Computed values

## Al<sub>3</sub>PAs<sub>2</sub> (I-4m2, No. 119)
PBE results
ΔE<sub>f</sub>: -0.6 eV atom⁻¹

## TiTaIr<sub>2</sub> (P4/mmm, No. 123)
PBE results
remark: doubtful: it includes the strain energy of another functional's geometry
ΔE<sub>f</sub>: -0.7 eV atom⁻¹

## ZrWAlC (P6<sub>3</sub>mc, No. 186)
WC results
ΔE<sub>f</sub>: -0.4 eV atom⁻¹

## InGa2AlAs4 (I-42m)
r²SCAN results
remark: doubtful: it includes the strain energy of another functional's geometry
ΔE<sub>f</sub>: -0.5 eV atom⁻¹

## NiCu<sub>3</sub> (P4/mmm, No. 123)
PBEsol results
ΔE<sub>f</sub>: 0.0 eV atom⁻¹

## SnCdSe<sub>2</sub> (R-3m, No. 166)
revPBE results
ΔE<sub>f</sub>: -0.5 eV atom⁻¹

## ordered Mg<sub>0.25</sub>Cd<sub>0.75</sub>Ag (Im-3m, No. 229)
PBEsol results
ΔE<sub>f</sub>: -0.1 eV atom⁻¹

## YP<sub>6</sub> (Pm-3m, No. 221)
LDA results
ΔE<sub>f</sub>: 0.9 eV atom⁻¹

## MoRuSi (F-43m, No. 216)
PBEsol results
ΔE<sub>f</sub>: -0.2 eV atom⁻¹

## ordered Hf<sub>0.5</sub>Zr<sub>0.5</sub>N (P-6m2, No. 187)
PBEsol results
ΔE<sub>f</sub>: -1.9 eV atom⁻¹

## La<sub>4</sub>PTe<sub>3</sub> (Pm-3m, No. 221)
PBEsol results
ΔE<sub>f</sub>: -1.6 eV atom⁻¹

## Nb<sub>2</sub>InC MAX phase (P6<sub>3</sub>/mmc, No. 194)
r²SCAN results
ΔE<sub>f</sub>: -0.6 eV atom⁻¹